RPBE//rev-vdW-DF2 run on I stripping from SiI3OC(CH3)(CHC(CH3)(O))* to SiI2OC(CH3)(CHC(CH3)(O))* + I* on NiSi(010) with Ni/Si termination (axes b < a < c) (remark: a lower, chelated state may have been missed; the barrier may be too low, as DFT didn't follow the whole path; it probably has a faster way to split; may include a sideways shift of the top layer, which this method favours) finished: forward barrier Ea,fwd, referenced to the adsorbed reactant = 0.36 eV
transition-state theory with Eckart tunneling on r²SCAN-D4//ωB97X-D3(BJ) run on gas-phase proton-transfer ligand exchange between NiCl2 and HN(CH3)2 forming Ni(N(CH3)2)Cl + HCl (remark: the same calculation in ωB97M-V missed its lab check on rates; the pair may be trapped as a complex) finished: log₁₀ of the second-order rate constant (cm³ molecule⁻¹ s⁻¹) in the infinite-pressure limit at 100 °C = -17.8, log₁₀ of the second-order rate constant (cm³ molecule⁻¹ s⁻¹) in the infinite-pressure limit at 200 °C = -16.8, log₁₀ of the second-order rate constant (cm³ molecule⁻¹ s⁻¹) in the infinite-pressure limit at 300 °C = -16.1, log₁₀ of the second-order rate constant (cm³ molecule⁻¹ s⁻¹) in the infinite-pressure limit at 400 °C = -15.6
RPBE//r²SCAN+rVV10 run on hydroxylated bixbyite In2O3(111) surface with a bridging OH density of 3.4 nm⁻², reaction O-InMe2* + O3 → O-InMe(CH2-OOOH)* (oxidant's insertion; following O-H* + InMe3 → O-InMe2* + CH4; the grafted In is bonded to one O and one OH of the surface), 1.78 nm² surface cell (remark: not checked against measurements) finished: reactant adsorption energy (negative if bound) = 0.31 eV, E_rxn (product vs. separated reactants) = -1.41 eV, reaction energy relative to the separated reactants, product at the best site found = -1.14 eV
DD-r²SCAN run on α-aluminum oxide (R-3c), Hf_Al–H_i complex, total magnetization (μB): 0 for q = +2, 1 for q = +1, metastable minimum for q = +2 (remark: one charge is never the lowest (negative U); the pair isn't bound at some charges; such values missed their lab check) finished: vertical optical emission energy, conduction band to defect, charge +2 before capture = 1.79 eV, vertical photoionisation energy for electron release from charge state +1 = 9.13 eV, vertical emission energy for radiative hole capture at charge state +1 = 1.02 eV, vertical photoionization energy for hole emission from charge state +2 = 8.36 eV
rev-vdW-DF2 run on Mo3Si(110) surface reaction SiH4* → SiH3* + H* (Si-terminated slab, 17.7 at./nm² of preadsorbed Si), surface cell area 1.35 nm² (remark: this method missed its lab check on clean surfaces' barriers; the surface itself rearranges; the layer rearranges into a lower form than its reference; the saddle has no imaginary mode on a rigid slab; the search may have missed a lower arrangement of the layer) finished: transition-state energy relative to the separately adsorbed products = 1.29 eV
DFT-r2SCAN run on amorphous multicomponent oxide with In, Ga and Zn cations in a mole ratio of 3:1:1, Zn atom (bonded to 4 O; 2.37 Å from the defect) at interstitial H (charge -1; as a hydroxyl; nearest metals Zn at 2.4 Å, In at 2.6 Å, Ga at 2.6 Å, In at 2.7 Å and In at 2.9 Å) (remark: not checked against measurements; a learned potential made the glass; metals trap two of the electrons, and in HSE06 such forms are almost never as stable as charge +1; includes a lasting rearrangement of the glass; without the cell's charged background, about 0.2 eV higher per unit of positive charge; with the core hole its sign may differ) finished: initial-state chemical shift of the Zn 1s binding energy from its mean in the defect-free film = -0.10 eV, Zn 1s BE shift (initial state only, same atom, defective minus pristine) = 0.08 eV
PBEsol ΔSCF on r²SCAN geometries run on wurtzite GaN (P63mc), As on N's site next to Li on Ga's site, charge -2, atom: As with 1 Li at 2.26 Å and 3 Ga at 2.26 Å, part of the defect (remark: such values missed their lab check) finished: As 3d binding energy minus that of arsenic substituting for gallium in charge state +2 = -6.03 eV
r²SCAN + T-matrix and Boltzmann transport run on cubic diamond (carbon), point defect Ar_i, BTE-RTA at 300 K, neutral defect density of 1e20 cm^-3 (remark: this method missed its lab check) finished: frequency below which phonons carry 50% of the heat = 4.9 THz, phonon mean free path at 50% cumulative thermal conductivity = 1900 nm
optB88-vdW//rev-vdW-DF2 run on the reaction HCOOH* → HCOO* + H* on Mo(110) precovered with 2.3 acac per nm², 1.75 nm² cell, acac: acetylacetonate (remark: not checked against measurements; the layer has a lower arrangement that the search missed) finished: reaction energy with each species adsorbed separately = -0.89 eV
DFT-HSE06 run on (Sc, Mo) co-doped monoclinic ZrO2 (P21/c) with 12.5% Sc and 6.25% Mo on the cation sites, cell and ions relaxed to zero stress, single Zr26Sc4Mo2O64 SQS cell finished: mean strain-clamped static permittivity, electronic plus ionic = 20.9, lowest eigenvalue of the clamped static dielectric tensor = 16.6, median principal value of the static relative permittivity tensor, constant strain = 21.6, maximum principal static dielectric constant, strain-clamped = 24.4
TASK on r²SCAN geometries run on Se-doped BAs (F-43m, 6.25% of As sites substituted, 2.3×10²¹ cm⁻³), neutral dopants in a periodic supercell, undoped r2SCAN lattice parameters, without SOC (remark: not checked against measurements) finished: electron Fermi energy referenced to the conduction band edge = 0.443 eV
DFT-r2SCAN run on tetragonal tantalum arsenide (I4_1md), freestanding 0.59 nm thick membrane with (001) surface orientation, made, asymmetric slab of 4 atomic layers, ordered O adlayer (8.4 atoms/nm²) on the Ta-terminated top surface (remark: not checked against measurements; for the clean film: magnetic here, unlike the bulk, perhaps spuriously) finished: surface binding energy per adsorbed O atom with respect to ½ O2 (negative if favourable, not ZPE-corrected) = -4.94 eV